First-principles data

Q: What does DFT (PBE) give for cubic BAs (space group F-43m)?
A: The m_h* (harmonic average over directions) is 0.235 m0.

Task: estimate the DFT (PBEsol) result for Ca2ZnN2 (space group I4/mmm) ((001) in-plane biaxial strain of -0.8%).
Answer: m_h* (harmonic average over directions) 0.763 m0, E_strained − E_unstrained 1.272 meV/atom and average of the two in-plane principal stresses (tension taken as positive) -1.502 GPa

Task: estimate the DFT (PBEsol) result for lithium cyanamide (space group I4/mmm) ((001) in-plane biaxial strain of +3%).
Answer: m_h* (harmonic average over directions) 1.138 m0, Hill shear modulus 14.79 GPa, Young's modulus (Voigt–Reuss–Hill average) 39.98 GPa, c11 58.37 GPa and c12 25.24 GPa

Task: estimate the DFT (PBEsol) result for ordered Sn0.25Si0.75O2 (space group Immm).
Answer: m_h* (harmonic average over directions) 1.311 m0, Hill shear modulus 149.4 GPa, Young's modulus (Voigt–Reuss–Hill average) 375.3 GPa, Γ-point frequency of the computational cell's topmost phonon branch 911.7 cm⁻¹, Voigt-Reuss-Hill Poisson ratio ν_VRH 0.256 and speed of sound (longitudinal, polycrystalline) 9.428 km/s

Task: estimate the GLLB-SC result for ordered In0.5Al0.5P (space group P-4m2).
Answer: m_h* (harmonic average over directions) 0.310 m0

Q: What does DFT (LDA) give for cubic potassium antimonide (space group Fm-3m) (remark: doubtful)?
A: The m_h* (harmonic average over directions) is 0.918 m0.

Task: estimate the DFT (LDA) result for ordered CuIn0.5Ga0.5O2 (space group R-3m) (remark: doubtful).
Answer: m_h* (harmonic average over directions) 1.112 m0

Task: estimate the DFT (r2SCAN) result for cesium strontium chloride (space group Pm-3m) (at the lattice parameters of CsCdCl3) (remark: doubtful).
Answer: m_h* (harmonic average over directions) 1.629 m0

Task: estimate the DFT (r2SCAN) result for potassium lutetium sulfide (space group R-3m).
Answer: m_h* (harmonic average over directions) 0.531 m0

Task: estimate the optB88-vdW result for rorisite (CaFCl) (space group P4/nmm) ((001) in-plane biaxial strain of -3%) (remark: doubtful).
Answer: m_h* (harmonic average over directions) 5.478 m0

Task: estimate the GFN1-xTB (tight binding) result for boron nitride (space group F-43m) (-3% biaxial strain parallel to (110), zero out-of-plane strain).
Answer: m_h* (harmonic average over directions) 0.748 m0, E_strained − E_unstrained 36.92 meV/atom and average of the two in-plane principal stresses (tension taken as positive) -35.70 GPa

Task: estimate the PBEsol+D3 result for CsCl-type CsBr (space group Pm-3m) (remark: doubtful).
Answer: m_h* (harmonic average over directions) 1.019 m0

Task: estimate the DFT (PBEsol) result for rock-salt calcium sulfide ([001] axis strained uniaxially by +2.4%).
Answer: m_h* (harmonic average over directions) 0.478 m0, Hill shear modulus 40.43 GPa, Young's modulus (Voigt–Reuss–Hill average) 98.17 GPa, E_strained − E_unstrained 4.763 meV/atom and tension-positive uniaxial stress 2.734 GPa

Q: What does DFT (r2SCAN) give for ScYAlN3 (space group P3m1)?
A: The m_h* (harmonic average over directions) is 0.432 m0, the Hill shear modulus is 122.2 GPa, the Young's modulus (Voigt–Reuss–Hill average) is 305.9 GPa, the c11 is 375.4 GPa and the c12 is 137.0 GPa.

Task: estimate the vdW-DF result for ZnSiN2 (space group R3m) (+0.75% biaxial strain in the (0001) plane).
Answer: m_h* (harmonic average over directions) 0.543 m0, E_strained − E_unstrained 1.326 meV/atom and average of the two in-plane principal stresses (tension taken as positive) 2.389 GPa

Task: estimate the DFT (PBEsol) result for zinc-blende cadmium telluride.
Answer: m_h* (harmonic average over directions) 0.136 m0
In experiments on it, the hole mass is 0.75 m_e (zincblende, 300 K).